1. Co5CuLi4O12 (space group C2/m): r2SCAN+U shifted to the HSE06 gap refractive index n for 589 nm light polarised at 7° to the c axis 2.14, refractive index at 589 nm nearly normal to the bc plane 2.57, RI at 589 nm (along b) 3.09
2. PuKGeO5 (space group C2/c): r2SCAN shifted to the HSE06 gap refractive index at 589 nm nearly normal to the bc plane 2.02, RI at 589 nm (along b) 2.05, refractive index n for 589 nm light polarised at 4° to the c axis 2.30
3. PaRbGeO5 (space group C2/c): r2SCAN shifted to the HSE06 gap + spin-orbit coupling refractive index for 589 nm light polarised at an angle of 14° to the a-axis 1.78, RI at 589 nm (along b) 1.81, refractive index n for 589 nm light polarised at 12° to the c axis 1.84
4. C11H11F3N2O4S (space group P-1): r2SCAN+rVV10 shifted to the HSE06 gap refractive index n for 589 nm light polarised at 31° to the c axis 1.48, RI at 589 nm (vibration direction 12° from b) 1.74, refractive index for 589 nm light polarised at an angle of 37° to the a-axis 1.99
5. Hf2CrK2S6 (space group C2/m): r2SCAN shifted to the HSE06 gap refractive index at 589 nm nearly normal to the ab plane 2.23, RI at 589 nm (along b) 2.40, refractive index for 589 nm light polarised at an angle of 5° to the a-axis 2.80
6. Pb2CsIF4 (space group P4/mmm): r2SCAN shifted to the HSE06 gap n_⊥c (λ = 589 nm) 2.06, refractive index n in the crystallographic c direction at λ = 589 nm 1.96
7. AuLaCaTe3 (space group Cmcm): r2SCAN+rVV10 shifted to the HSE06 gap refractive index along the a axis at 589 nm 3.70, RI at 589 nm (along b) 3.75, refractive index n in the crystallographic c direction at λ = 589 nm 3.66
8. NaSeO2 (space group P2/c): r2SCAN+rVV10 shifted to the HSE06 gap RI at 589 nm (along b) 1.81, refractive index for 589 nm light polarised at an angle of 29° to the a-axis 2.02, refractive index n for 589 nm light polarised at 60° to the c axis 2.96
9. InBi2O4Br (space group P4/mmm): r2SCAN shifted to the HSE06 gap n_⊥c (λ = 589 nm) 2.41, refractive index n in the crystallographic c direction at λ = 589 nm 2.33
10. PuMnTlBr6 (space group P-31c): r2SCAN+U+rVV10 shifted to the HSE06 gap n_⊥c (λ = 589 nm) 1.88, refractive index n in the crystallographic c direction at λ = 589 nm 1.85
11. ScYLi2Se4 (space group P2/m): r2SCAN shifted to the HSE06 gap RI (589 nm, ⊥ bc plane) 2.61, refractive index n in the crystallographic c direction at λ = 589 nm 2.82, RI at 589 nm (along b) 2.82
12. Sn3Sr4O10 (space group I4/mmm): r2SCAN shifted to the HSE06 gap n_⊥c (λ = 589 nm) 1.91, refractive index n in the crystallographic c direction at λ = 589 nm 1.92
13. MgCuO2 (space group Cmme): r2SCAN shifted to the HSE06 gap refractive index along the a axis at 589 nm 2.61, RI at 589 nm (along b) 3.03, refractive index n in the crystallographic c direction at λ = 589 nm 2.47
14. Ca2AgRuO6 (space group R3): r2SCAN shifted to the HSE06 gap n_⊥c (λ = 589 nm) 1.64, refractive index n in the crystallographic c direction at λ = 589 nm 1.11
15. PbInAlCl6 (space group P312): r2SCAN+rVV10 shifted to the HSE06 gap n_⊥c (λ = 589 nm) 2.01, refractive index n in the crystallographic c direction at λ = 589 nm 1.93
16. SrSb2F10 (space group Cc): r2SCAN+rVV10 shifted to the HSE06 gap refractive index along the a axis at 589 nm 1.55, RI at 589 nm (along b) 1.58, index of refraction at 589 nm for light polarized perpendicular to the ab-plane 1.58